Computed values

Compound & Space group & Method & Remark & Mixing enthalpy with respect to R3m HgAsP and R3m HgSbP [meV atom⁻¹] \\
\hline
Hg$_{3}$SbAs$_{2}$P$_{3}$ & No. 8 & vdW-DF3-opt2 & doubtful: it includes the strain energy of another functional's geometry & 2.791 \\